Relaxed structures from a DFT study of Cr on Ta's site at the 1/2⟨111⟩ 71° mixed dislocation in Ta (Im-3m)

They can include metastable forms and reference structures, such as a clean host or a free molecule. Learned potentials proposed many of the starting structures, and made any amorphous part.

The defect in the dipole's cell (CrTa413), relaxed in PBEsol with the first 222 atoms held:
414
Lattice="30.8487 0 -0.4737 1.2608 27.9065 0.4453 0 0 8.5265" pbc="T T T"
Ta 18.21 3.347 -0.18
Ta 26.488 3.178 -0.105
Ta 22.396 5.496 -0.124
Ta 30.56 5.538 -0.113
Ta 26.447 7.771 -0.126
Ta 18.468 7.927 -0.065
Ta 30.692 1.021 -0.037
Ta 14.782 10.532 0.032
Ta 7.152 10.682 0.148
Ta 10.999 13.112 0.087
Ta 7.092 15.407 0.147
Ta 3.541 8.005 0.234
Ta 10.897 8.396 0.165
Ta 4.018 3.467 0.433
Ta 8.194 5.916 0.442
Ta 8.321 1.388 0.553
Ta 16.731 1.161 0.71
Ta 12.544 3.618 0.685
Ta 20.988 3.244 0.791
Ta 25.112 5.465 0.83
Ta 16.938 5.655 0.817
Ta 29.119 7.811 0.797
Ta 29.246 3.231 0.864
Ta 21.11 7.844 0.857
Ta 17.312 10.373 0.935
Ta 13.34 8.198 1.018
Ta 13.573 13.009 0.996
Ta 13.613 17.757 0.997
Ta 9.647 20.142 1.04
Ta 5.534 22.376 1.026
Ta 13.698 22.417 1.038
Ta 9.606 24.735 1.019
Ta 5.402 26.893 0.951
Ta 6.077 8.172 1.098
Ta 9.707 10.812 1.052
Ta 5.829 12.969 1.112
Ta 9.69 15.467 1.05
Ta 5.74 17.719 1.105
Ta 13.751 26.983 1.077
Ta 2.086 10.318 1.183
Ta 2.459 5.63 1.303
Ta 2.677 1.157 1.415
Ta 6.875 3.611 1.431
Ta 11.108 1.388 1.567
Ta 15.388 3.482 1.689
Ta 11.217 5.923 1.664
Ta 23.741 3.183 1.763
Ta 27.831 5.48 1.782
Ta 19.676 5.563 1.765
Ta 23.771 7.785 1.788
Ta 15.867 8.04 1.885
Ta 8.526 8.387 1.937
Ta 8.203 26.988 1.936
Ta 12.26 10.707 1.957
Ta 8.401 13.1 2.016
Ta 12.291 15.434 1.957
Ta 8.356 17.796 2.011
Ta 12.322 20.127 1.968
Ta 8.263 22.433 1.974
Ta 12.353 24.729 1.994
Ta 4.626 10.489 2.079
Ta 16.543 26.885 2.065
Ta 0.925 7.888 2.187
Ta 1.184 3.33 2.306
Ta 5.258 5.752 2.266
Ta 5.515 1.293 2.397
Ta 9.711 3.66 2.478
Ta 13.907 1.295 2.568
Ta 26.488 3.178 2.737
Ta 18.21 3.347 2.662
Ta 22.396 5.496 2.718
Ta 30.56 5.538 2.73
Ta 14.147 5.773 2.69
Ta 26.447 7.771 2.716
Ta 30.692 1.021 2.806
Ta 18.468 7.927 2.778
Ta 14.782 10.532 2.874
Ta 10.998 13.112 2.929
Ta 10.988 17.809 2.925
Ta 10.982 22.448 2.926
Ta 6.848 24.683 2.892
Ta 10.978 27.022 2.926
Ta 10.897 8.396 3.007
Ta 7.152 10.682 2.99
Ta 7.092 15.407 2.989
Ta 6.974 20.103 2.959
Ta 3.541 8.005 3.076
Ta 4.018 3.467 3.275
Ta 8.194 5.916 3.284
Ta 8.321 1.388 3.396
Ta 12.544 3.618 3.527
Ta 16.731 1.161 3.552
Ta 20.988 3.244 3.633
Ta 29.119 7.81 3.639
Ta 29.246 3.231 3.706
Ta 25.112 5.465 3.672
Ta 16.938 5.655 3.659
Ta 21.11 7.844 3.699
Ta 17.312 10.373 3.777
Ta 13.573 13.009 3.838
Ta 13.613 17.757 3.839
Ta 5.402 26.893 3.793
Ta 6.078 8.172 3.94
Ta 13.341 8.199 3.86
Ta 9.707 10.812 3.894
Ta 9.69 15.466 3.893
Ta 5.74 17.719 3.947
Ta 9.647 20.142 3.882
Ta 5.534 22.376 3.869
Ta 13.698 22.417 3.88
Ta 9.606 24.735 3.861
Ta 13.751 26.983 3.919
Ta 2.086 10.318 4.026
Ta 5.829 12.969 3.954
Ta 2.459 5.63 4.145
Ta 2.677 1.157 4.257
Ta 6.875 3.611 4.273
Ta 11.108 1.388 4.409
Ta 15.388 3.482 4.531
Ta 11.216 5.923 4.506
Ta 23.74 3.183 4.605
Ta 27.831 5.48 4.624
Ta 19.676 5.563 4.607
Ta 23.771 7.785 4.63
Ta 15.867 8.04 4.727
Ta 8.527 8.387 4.779
Ta 12.26 10.707 4.799
Ta 12.291 15.434 4.799
Ta 12.322 20.127 4.81
Ta 8.263 22.433 4.816
Ta 12.353 24.729 4.836
Ta 8.203 26.988 4.778
Ta 4.626 10.489 4.921
Ta 8.401 13.1 4.858
Ta 8.356 17.796 4.853
Ta 16.543 26.885 4.907
Ta 0.925 7.888 5.029
Ta 1.184 3.33 5.148
Ta 5.258 5.752 5.108
Ta 5.515 1.293 5.239
Ta 9.711 3.66 5.32
Ta 13.907 1.295 5.41
Ta 18.21 3.347 5.504
Ta 14.147 5.773 5.532
Ta 30.692 1.021 5.648
Ta 26.488 3.178 5.58
Ta 22.396 5.496 5.561
Ta 30.56 5.538 5.572
Ta 26.447 7.771 5.558
Ta 18.468 7.927 5.62
Ta 14.782 10.532 5.716
Ta 6.848 24.683 5.734
Ta 10.897 8.396 5.849
Ta 7.152 10.682 5.833
Ta 10.999 13.113 5.771
Ta 7.092 15.407 5.831
Ta 10.988 17.809 5.767
Ta 6.974 20.103 5.801
Ta 10.982 22.448 5.768
Ta 10.978 27.022 5.768
Ta 3.541 8.005 5.918
Ta 4.018 3.467 6.117
Ta 8.194 5.916 6.127
Ta 8.321 1.388 6.238
Ta 16.731 1.161 6.394
Ta 12.544 3.618 6.369
Ta 20.988 3.244 6.476
Ta 29.246 3.231 6.548
Ta 25.112 5.465 6.514
Ta 16.938 5.655 6.501
Ta 21.11 7.843 6.541
Ta 29.119 7.811 6.482
Ta 17.312 10.373 6.619
Ta 5.402 26.893 6.635
Ta 13.341 8.198 6.702
Ta 9.707 10.812 6.736
Ta 13.573 13.009 6.68
Ta 9.69 15.467 6.735
Ta 13.613 17.757 6.681
Ta 9.647 20.142 6.724
Ta 5.534 22.376 6.711
Ta 13.698 22.417 6.722
Ta 9.606 24.735 6.703
Ta 6.077 8.172 6.782
Ta 5.829 12.969 6.796
Ta 5.74 17.719 6.789
Ta 13.751 26.983 6.761
Ta 2.086 10.318 6.868
Ta 2.459 5.63 6.987
Ta 2.677 1.157 7.099
Ta 6.875 3.611 7.115
Ta 11.108 1.388 7.251
Ta 11.217 5.923 7.347
Ta 23.741 3.183 7.447
Ta 15.388 3.482 7.373
Ta 19.676 5.563 7.45
Ta 27.831 5.48 7.467
Ta 23.771 7.785 7.473
Ta 15.867 8.04 7.57
Ta 8.527 8.387 7.621
Ta 12.26 10.707 7.641
Ta 12.291 15.434 7.642
Ta 8.203 26.988 7.62
Ta 8.401 13.1 7.7
Ta 8.356 17.796 7.695
Ta 12.322 20.127 7.653
Ta 8.263 22.433 7.659
Ta 12.353 24.729 7.678
Ta 16.543 26.885 7.75
Ta 4.626 10.49 7.763
Ta 0.925 7.888 7.871
Ta 1.184 3.33 7.99
Ta 5.258 5.752 7.95
Ta 5.515 1.293 8.081
Ta 9.712 3.66 8.162
Ta 13.907 1.295 8.252
Ta 14.147 5.772 8.374
Ta 10.988 17.809 8.61
Ta 6.974 20.103 8.643
Ta 10.982 22.448 8.611
Ta 6.848 24.683 8.577
Ta 10.978 27.022 8.611
Ta 22.344 0.92 -0.161
Ta 30.353 10.2 -0.191
Ta 30.251 14.963 -0.204
Ta 22.482 10.157 -0.082
Ta 26.404 12.454 -0.138
Ta 22.517 14.9 -0.074
Ta 18.661 12.715 -0.024
Ta 14.876 15.334 0.03
Ta 19.164 22.249 0.103
Ta 3.277 12.804 0.208
Ta 23.581 24.251 0.236
Ta 19.373 26.745 0.206
Ta 27.765 26.517 0.367
Ta 27.987 22.029 0.475
Ta 25.113 0.884 0.832
Ta 25.107 10.105 0.832
Ta 29.001 12.519 0.764
Ta 25.095 14.808 0.829
Ta 28.908 17.271 0.758
Cr 25.135 19.375 0.789
Ta 21.219 12.581 0.89
Ta 17.436 15.203 0.943
Ta 21.316 17.39 0.893
Ta 17.63 19.988 0.983
Ta 1.236 24.451 0.953
Ta 1.688 19.913 1.14
Ta 21.958 22.131 1.085
Ta 17.893 24.563 1.099
Ta 1.952 15.125 1.175
Ta 22.201 26.601 1.19
Ta 26.379 24.216 1.293
Ta 30.579 26.623 1.36
Ta 30.85 22.16 1.489
Ta 19.555 1.022 1.691
Ta 27.737 10.123 1.745
Ta 27.689 14.826 1.735
Ta 31.436 17.45 1.666
Ta 27.376 19.583 1.729
Ta 27.887 0.923 1.823
Ta 19.88 10.252 1.844
Ta 23.803 12.48 1.801
Ta 23.849 17.239 1.786
Ta 16.119 12.863 1.907
Ta 19.976 15.052 1.858
Ta 16.217 17.665 1.915
Ta 20.233 19.873 1.882
Ta 4.063 24.585 1.924
Ta 4.313 20.023 2.037
Ta 16.42 22.35 1.995
Ta 0.725 12.646 2.146
Ta 4.509 15.281 2.08
Ta 24.889 21.872 2.058
Ta 20.722 24.421 2.078
Ta 24.984 26.503 2.193
Ta 29.223 24.302 2.326
Ta 30.252 14.966 2.639
Ta 29.924 19.766 2.612
Ta 22.344 0.921 2.681
Ta 30.353 10.2 2.651
Ta 26.404 12.452 2.705
Ta 26.381 17.102 2.698
Ta 22.481 10.157 2.76
Ta 18.659 12.713 2.819
Ta 22.525 14.916 2.76
Ta 18.784 17.542 2.829
Ta 22.743 19.718 2.758
Ta 2.571 26.759 2.815
Ta 14.875 15.333 2.872
Ta 14.985 20.069 2.902
Ta 2.788 22.28 2.923
Ta 3.277 12.805 3.05
Ta 3.142 17.601 3.04
Ta 19.16 22.255 2.951
Ta 15.107 24.668 2.967
Ta 19.369 26.746 3.048
Ta 23.573 24.256 3.076
Ta 27.762 26.515 3.205
Ta 27.937 21.993 3.313
Ta 29 12.517 3.609
Ta 28.922 17.261 3.599
Ta 25.154 19.466 3.579
Ta 25.113 0.884 3.674
Ta 25.107 10.104 3.673
Ta 21.218 12.583 3.731
Ta 25.093 14.796 3.673
Ta 21.307 17.382 3.737
Ta 17.433 15.201 3.786
Ta 17.627 19.987 3.829
Ta 1.235 24.451 3.795
Ta 21.955 22.133 3.93
Ta 17.888 24.564 3.941
Ta 1.953 15.125 4.016
Ta 1.67 19.913 3.972
Ta 22.196 26.604 4.03
Ta 26.383 24.229 4.133
Ta 30.575 26.619 4.201
Ta 30.851 22.163 4.326
Ta 19.555 1.023 4.533
Ta 31.447 17.439 4.505
Ta 27.738 10.121 4.587
Ta 23.802 12.476 4.643
Ta 27.689 14.828 4.582
Ta 23.827 17.191 4.648
Ta 27.52 19.542 4.635
Ta 27.888 0.923 4.665
Ta 19.88 10.251 4.686
Ta 16.119 12.862 4.75
Ta 19.97 15.051 4.696
Ta 20.229 19.874 4.735
Ta 16.214 17.664 4.758
Ta 16.419 22.35 4.838
Ta 4.064 24.584 4.766
Ta 4.51 15.281 4.922
Ta 4.308 20.023 4.877
Ta 24.901 21.96 4.95
Ta 20.716 24.423 4.92
Ta 0.727 12.645 4.988
Ta 24.984 26.507 5.034
Ta 29.225 24.302 5.165
Ta 22.344 0.922 5.523
Ta 30.353 10.2 5.493
Ta 26.405 12.45 5.548
Ta 30.257 14.959 5.483
Ta 26.374 17.109 5.548
Ta 29.986 19.758 5.465
Ta 22.481 10.155 5.602
Ta 22.517 14.902 5.607
Ta 22.765 19.708 5.603
Ta 18.66 12.714 5.661
Ta 14.875 15.334 5.714
Ta 18.782 17.542 5.673
Ta 14.988 20.069 5.745
Ta 2.57 26.757 5.657
Ta 2.79 22.28 5.764
Ta 19.159 22.252 5.794
Ta 15.108 24.668 5.809
Ta 3.278 12.803 5.892
Ta 3.148 17.599 5.882
Ta 23.567 24.266 5.921
Ta 19.372 26.746 5.891
Ta 27.768 26.522 6.05
Ta 27.929 22.004 6.156
Ta 28.923 17.259 6.441
Ta 25.113 0.885 6.517
Ta 25.107 10.104 6.518
Ta 29.001 12.519 6.451
Ta 25.097 14.797 6.514
Ta 25.17 19.471 6.505
Ta 21.22 12.579 6.573
Ta 17.435 15.202 6.629
Ta 21.31 17.386 6.578
Ta 1.237 24.45 6.637
Ta 17.64 19.988 6.674
Ta 1.69 19.91 6.821
Ta 21.967 22.121 6.772
Ta 17.891 24.563 6.783
Ta 1.954 15.124 6.86
Ta 22.2 26.602 6.875
Ta 26.387 24.23 6.975
Ta 30.581 26.624 7.044
Ta 30.848 22.163 7.167
Ta 19.555 1.022 7.375
Ta 27.738 10.123 7.429
Ta 27.683 14.841 7.43
Ta 31.445 17.439 7.351
Ta 27.887 0.922 7.507
Ta 19.88 10.251 7.528
Ta 23.803 12.478 7.486
Ta 19.975 15.056 7.54
Ta 23.82 17.181 7.489
Ta 27.522 19.566 7.487
Ta 16.12 12.863 7.592
Ta 16.219 17.665 7.6
Ta 20.276 19.878 7.583
Ta 4.065 24.585 7.608
Ta 4.314 20.023 7.72
Ta 16.422 22.349 7.679
Ta 0.726 12.644 7.831
Ta 4.51 15.28 7.765
Ta 24.969 21.911 7.829
Ta 20.726 24.416 7.761
Ta 24.986 26.504 7.878
Ta 29.23 24.31 8.007
Ta 29.982 19.759 8.318
Ta 26.348 17.162 8.405
Ta 18.792 17.551 8.511
Ta 22.884 19.723 8.495
Ta 2.571 26.758 8.5
Ta 14.987 20.069 8.585
Ta 2.791 22.283 8.605
Ta 3.146 17.6 8.725
Ta 15.109 24.668 8.651

The defect in the dipole's cell (CrTa413), relaxed in PBEsol with the first 219 atoms held:
414
Lattice="30.8487 0 -0.4737 1.2608 27.9065 0.4453 0 0 8.5265" pbc="T T T"
Ta 18.21 3.347 -0.18
Ta 30.353 10.195 -0.191
Ta 26.488 3.178 -0.105
Ta 22.396 5.496 -0.124
Ta 30.56 5.538 -0.113
Ta 26.447 7.771 -0.126
Ta 18.468 7.927 -0.065
Ta 30.692 1.021 -0.037
Ta 14.782 10.532 0.032
Ta 7.152 10.682 0.148
Ta 10.999 13.112 0.087
Ta 7.092 15.407 0.147
Ta 3.541 8.005 0.234
Ta 10.897 8.396 0.165
Ta 3.28 12.8 0.208
Ta 4.018 3.467 0.433
Ta 8.194 5.916 0.442
Ta 8.321 1.388 0.553
Ta 12.544 3.618 0.685
Ta 20.988 3.244 0.791
Ta 25.112 5.465 0.83
Ta 16.938 5.655 0.817
Ta 29.119 7.811 0.797
Ta 29.246 3.231 0.864
Ta 21.11 7.844 0.857
Ta 13.34 8.198 1.018
Ta 9.647 20.142 1.04
Ta 5.534 22.376 1.026
Ta 9.606 24.735 1.019
Ta 5.402 26.893 0.951
Ta 6.077 8.172 1.098
Ta 9.707 10.812 1.052
Ta 5.829 12.969 1.112
Ta 9.69 15.467 1.05
Ta 5.74 17.719 1.105
Ta 13.751 26.983 1.077
Ta 2.086 10.318 1.183
Ta 2.459 5.63 1.303
Ta 2.677 1.157 1.415
Ta 6.875 3.611 1.431
Ta 11.108 1.388 1.567
Ta 15.388 3.482 1.689
Ta 11.217 5.923 1.664
Ta 23.741 3.183 1.763
Ta 27.831 5.48 1.782
Ta 19.676 5.563 1.765
Ta 23.771 7.785 1.788
Ta 15.867 8.04 1.885
Ta 8.526 8.387 1.937
Ta 4.061 24.584 1.924
Ta 8.203 26.988 1.936
Ta 12.26 10.707 1.957
Ta 8.401 13.1 2.016
Ta 8.356 17.796 2.011
Ta 4.319 20.026 2.043
Ta 8.263 22.433 1.974
Ta 12.353 24.729 1.994
Ta 4.626 10.489 2.079
Ta 4.515 15.278 2.082
Ta 0.925 7.888 2.187
Ta 1.184 3.33 2.306
Ta 5.258 5.752 2.266
Ta 5.515 1.293 2.397
Ta 9.711 3.66 2.478
Ta 13.907 1.295 2.568
Ta 26.488 3.178 2.737
Ta 18.21 3.347 2.662
Ta 22.396 5.496 2.718
Ta 30.56 5.538 2.73
Ta 14.147 5.773 2.69
Ta 26.447 7.771 2.716
Ta 30.353 10.195 2.651
Ta 30.692 1.021 2.806
Ta 18.468 7.927 2.778
Ta 2.568 26.757 2.815
Ta 14.782 10.532 2.874
Ta 10.998 13.112 2.929
Ta 10.988 17.809 2.925
Ta 10.982 22.448 2.926
Ta 6.848 24.683 2.892
Ta 10.978 27.022 2.926
Ta 10.897 8.396 3.007
Ta 7.152 10.682 2.99
Ta 7.092 15.407 2.989
Ta 3.157 17.596 3.046
Ta 6.974 20.103 2.959
Ta 3.541 8.005 3.076
Ta 3.28 12.8 3.051
Ta 4.018 3.467 3.275
Ta 8.194 5.916 3.284
Ta 8.321 1.388 3.396
Ta 12.544 3.618 3.527
Ta 20.988 3.244 3.633
Ta 29.119 7.81 3.639
Ta 29.246 3.231 3.706
Ta 25.112 5.465 3.672
Ta 16.938 5.655 3.659
Ta 21.11 7.844 3.699
Ta 5.402 26.893 3.793
Ta 6.078 8.172 3.94
Ta 13.341 8.199 3.86
Ta 9.707 10.812 3.894
Ta 9.69 15.466 3.893
Ta 5.74 17.719 3.947
Ta 9.647 20.142 3.882
Ta 5.534 22.376 3.869
Ta 9.606 24.735 3.861
Ta 13.751 26.983 3.919
Ta 2.086 10.318 4.026
Ta 5.829 12.969 3.954
Ta 2.459 5.63 4.145
Ta 2.677 1.157 4.257
Ta 6.875 3.611 4.273
Ta 11.108 1.388 4.409
Ta 15.388 3.482 4.531
Ta 11.216 5.923 4.506
Ta 23.74 3.183 4.605
Ta 27.831 5.48 4.624
Ta 19.676 5.563 4.607
Ta 23.771 7.785 4.63
Ta 15.867 8.04 4.727
Ta 8.527 8.387 4.779
Ta 12.26 10.707 4.799
Ta 8.263 22.433 4.816
Ta 4.061 24.584 4.767
Ta 12.353 24.729 4.836
Ta 8.203 26.988 4.778
Ta 4.626 10.489 4.921
Ta 8.401 13.1 4.858
Ta 4.515 15.278 4.924
Ta 8.356 17.796 4.853
Ta 4.319 20.026 4.885
Ta 0.925 7.888 5.029
Ta 1.184 3.33 5.148
Ta 5.258 5.752 5.108
Ta 5.515 1.293 5.239
Ta 9.711 3.66 5.32
Ta 13.907 1.295 5.41
Ta 18.21 3.347 5.504
Ta 14.147 5.773 5.532
Ta 30.353 10.195 5.493
Ta 30.692 1.021 5.648
Ta 26.488 3.178 5.58
Ta 22.396 5.496 5.561
Ta 30.56 5.538 5.572
Ta 26.447 7.771 5.558
Ta 18.468 7.927 5.62
Ta 14.782 10.532 5.716
Ta 6.848 24.683 5.734
Ta 2.568 26.757 5.657
Ta 10.897 8.396 5.849
Ta 7.152 10.682 5.833
Ta 10.999 13.113 5.771
Ta 7.092 15.407 5.831
Ta 10.988 17.809 5.767
Ta 6.974 20.103 5.801
Ta 10.982 22.448 5.768
Ta 10.978 27.022 5.768
Ta 3.541 8.005 5.918
Ta 3.28 12.8 5.893
Ta 3.157 17.596 5.889
Ta 4.018 3.467 6.117
Ta 8.194 5.916 6.127
Ta 8.321 1.388 6.238
Ta 12.544 3.618 6.369
Ta 20.988 3.244 6.476
Ta 29.246 3.231 6.548
Ta 25.112 5.465 6.514
Ta 16.938 5.655 6.501
Ta 21.11 7.843 6.541
Ta 29.119 7.811 6.482
Ta 5.402 26.893 6.635
Ta 13.341 8.198 6.702
Ta 9.707 10.812 6.736
Ta 9.69 15.467 6.735
Ta 9.647 20.142 6.724
Ta 5.534 22.376 6.711
Ta 9.606 24.735 6.703
Ta 6.077 8.172 6.782
Ta 5.829 12.969 6.796
Ta 5.74 17.719 6.789
Ta 13.751 26.983 6.761
Ta 2.086 10.318 6.868
Ta 2.459 5.63 6.987
Ta 2.677 1.157 7.099
Ta 6.875 3.611 7.115
Ta 11.108 1.388 7.251
Ta 11.217 5.923 7.347
Ta 23.741 3.183 7.447
Ta 15.388 3.482 7.373
Ta 19.676 5.563 7.45
Ta 27.831 5.48 7.467
Ta 23.771 7.785 7.473
Ta 15.867 8.04 7.57
Ta 8.527 8.387 7.621
Ta 12.26 10.707 7.641
Ta 4.061 24.584 7.609
Ta 8.203 26.988 7.62
Ta 8.401 13.1 7.7
Ta 8.356 17.796 7.695
Ta 4.319 20.026 7.727
Ta 8.263 22.433 7.659
Ta 12.353 24.729 7.678
Ta 4.626 10.49 7.763
Ta 4.515 15.278 7.767
Ta 0.925 7.888 7.871
Ta 1.184 3.33 7.99
Ta 5.258 5.752 7.95
Ta 5.515 1.293 8.081
Ta 9.712 3.66 8.162
Ta 13.907 1.295 8.252
Ta 14.147 5.772 8.374
Ta 2.568 26.757 8.5
Ta 10.988 17.809 8.61
Ta 6.974 20.103 8.643
Ta 10.982 22.448 8.611
Ta 6.848 24.683 8.577
Ta 10.978 27.022 8.611
Ta 3.157 17.596 8.731
Ta 22.341 0.923 -0.157
Ta 30.252 14.965 -0.197
Ta 22.483 10.152 -0.085
Ta 26.406 12.456 -0.137
Ta 22.514 14.89 -0.088
Ta 18.656 12.706 -0.027
Ta 14.871 15.335 0.026
Ta 19.21 22.234 0.101
Ta 19.385 26.728 0.205
Ta 23.573 24.269 0.265
Ta 27.78 26.534 0.371
Ta 27.966 22.021 0.507
Ta 16.738 1.153 0.708
Ta 25.113 0.894 0.835
Ta 25.108 10.107 0.832
Ta 29.001 12.521 0.769
Ta 25.096 14.805 0.826
Ta 28.899 17.272 0.767
Ta 24.916 19.546 0.753
Ta 17.311 10.371 0.935
Ta 21.218 12.571 0.884
Ta 17.424 15.193 0.939
Ta 21.306 17.383 0.859
Ta 13.571 13.01 0.995
Ta 13.612 17.762 0.995
Ta 17.63 19.984 0.965
Ta 22.091 21.972 1.018
Ta 13.707 22.421 1.038
Ta 1.24 24.448 0.959
Ta 1.687 19.907 1.146
Ta 17.922 24.545 1.095
Ta 1.955 15.122 1.18
Ta 22.192 26.59 1.198
Ta 26.416 24.265 1.306
Ta 30.589 26.627 1.364
Ta 30.851 22.159 1.499
Ta 19.552 1.019 1.694
Ta 27.738 10.123 1.746
Ta 27.685 14.838 1.742
Ta 31.442 17.444 1.676
Ta 27.892 0.929 1.824
Ta 19.88 10.247 1.843
Ta 23.805 12.477 1.797
Ta 19.967 15.048 1.839
Ta 23.812 17.166 1.797
Ta 27.411 19.576 1.788
Ta 16.114 12.859 1.906
Ta 16.208 17.666 1.909
Ta 20.197 19.849 1.859
Ta 12.289 15.435 1.956
Ta 12.324 20.131 1.968
Ta 16.437 22.349 1.991
Ta 0.726 12.645 2.15
Ta 20.763 24.372 2.064
Ta 16.559 26.876 2.065
Ta 25.027 22.004 2.191
Ta 24.986 26.522 2.204
Ta 29.246 24.315 2.343
Ta 30.253 14.966 2.644
Ta 29.939 19.76 2.631
Ta 22.34 0.925 2.685
Ta 26.406 12.456 2.706
Ta 26.364 17.137 2.702
Ta 22.681 19.629 2.668
Ta 22.483 10.152 2.757
Ta 18.657 12.709 2.814
Ta 22.513 14.881 2.758
Ta 18.762 17.528 2.816
Ta 14.869 15.334 2.869
Ta 14.987 20.077 2.899
Ta 19.192 22.245 2.944
Ta 2.79 22.276 2.928
Ta 15.12 24.666 2.965
Ta 19.385 26.729 3.044
Ta 23.573 24.284 3.101
Ta 27.78 26.535 3.215
Ta 27.953 22.014 3.344
Ta 16.738 1.154 3.55
Ta 29.002 12.52 3.61
Ta 28.915 17.26 3.606
Ta 25.099 19.524 3.63
Ta 25.114 0.895 3.677
Ta 25.109 10.106 3.674
Ta 21.218 12.568 3.727
Ta 25.096 14.809 3.673
Ta 21.286 17.344 3.716
Ta 17.311 10.371 3.777
Ta 13.571 13.009 3.838
Ta 17.421 15.194 3.778
Ta 13.611 17.762 3.838
Ta 17.629 19.989 3.818
Ta 1.239 24.448 3.801
Ta 22.025 22.087 3.907
Ta 13.704 22.422 3.881
Ta 17.914 24.553 3.935
Ta 1.956 15.123 4.022
Ta 1.676 19.908 3.981
Ta 22.192 26.599 4.035
Ta 26.401 24.26 4.146
Ta 30.586 26.624 4.207
Ta 30.848 22.16 4.337
Ta 19.552 1.021 4.535
Ta 31.45 17.44 4.518
Ta 27.738 10.123 4.588
Ta 23.806 12.476 4.64
Ta 27.688 14.833 4.585
Ta 23.808 17.187 4.644
Ta 27.511 19.549 4.648
Ta 27.891 0.927 4.666
Ta 19.88 10.246 4.684
Ta 16.115 12.86 4.748
Ta 19.961 15.038 4.688
Ta 20.232 19.853 4.704
Ta 12.29 15.436 4.798
Ta 16.207 17.667 4.753
Ta 12.325 20.13 4.811
Ta 16.434 22.35 4.835
Ta 20.741 24.399 4.911
Ta 16.557 26.879 4.908
Ta 0.727 12.644 4.992
Ta 24.939 21.998 5.019
Ta 24.985 26.528 5.047
Ta 29.237 24.308 5.185
Ta 22.341 0.927 5.529
Ta 26.406 12.458 5.548
Ta 30.254 14.964 5.488
Ta 26.364 17.129 5.546
Ta 29.977 19.759 5.485
Ta 22.484 10.152 5.601
Ta 22.516 14.884 5.598
Ta 22.711 19.651 5.617
Ta 18.657 12.706 5.656
Ta 14.869 15.335 5.712
Ta 18.765 17.534 5.657
Ta 14.994 20.077 5.741
Ta 19.197 22.237 5.787
Ta 2.79 22.277 5.769
Ta 15.121 24.666 5.809
Ta 23.566 24.287 5.942
Ta 19.379 26.736 5.887
Ta 27.777 26.531 6.054
Ta 27.923 22.005 6.191
Ta 16.737 1.153 6.393
Ta 25.113 0.893 6.519
Ta 25.109 10.106 6.516
Ta 29.001 12.519 6.453
Ta 25.092 14.817 6.519
Ta 28.912 17.26 6.453
Ta 25.133 19.533 6.468
Ta 17.311 10.371 6.619
Ta 21.219 12.57 6.57
Ta 17.424 15.197 6.621
Ta 21.286 17.336 6.558
Ta 1.239 24.447 6.643
Ta 13.571 13.01 6.68
Ta 13.614 17.763 6.68
Ta 17.651 19.988 6.662
Ta 13.706 22.42 6.723
Ta 1.689 19.906 6.828
Ta 22.019 22.085 6.757
Ta 17.922 24.545 6.78
Ta 1.957 15.122 6.864
Ta 22.19 26.598 6.88
Ta 26.402 24.259 6.987
Ta 30.586 26.624 7.048
Ta 30.847 22.162 7.181
Ta 19.553 1.017 7.378
Ta 27.738 10.122 7.43
Ta 27.686 14.834 7.427
Ta 31.446 17.44 7.361
Ta 27.892 0.927 7.508
Ta 19.88 10.247 7.527
Ta 23.805 12.477 7.481
Ta 19.961 15.033 7.533
Ta 23.793 17.224 7.493
Ta 27.489 19.552 7.52
Ta 16.115 12.86 7.589
Ta 12.29 15.435 7.641
Ta 16.213 17.671 7.592
Ta 20.308 19.849 7.577
Ta 12.324 20.13 7.652
Ta 16.439 22.346 7.674
Ta 0.726 12.645 7.835
Ta 20.753 24.386 7.758
Ta 16.559 26.875 7.751
Ta 24.942 21.995 7.858
Ta 24.987 26.519 7.888
Ta 29.242 24.312 8.025
Ta 29.971 19.761 8.33
Ta 26.348 17.135 8.389
Cr 22.636 19.546 8.367
Ta 18.769 17.529 8.499
Ta 14.989 20.077 8.58
Ta 2.79 22.278 8.61
Ta 15.122 24.664 8.65
